First-principles data

formula & symmetry & functional & states at the Fermi level [per eV per atom] \\
\hline
CrTeS & P3m1, no. 156 & r2SCAN+rVV10 & 0.36 \\
Sc5SbAs4 & I4/m, no. 87 & r²SCAN & 0.12 \\
Ba3Sr2Au2 & C2/m & r²SCAN & 0.72 \\
lanthanum copper phosphide La5Cu19P12 & P-62m, no. 189 & r²SCAN & 0.25 \\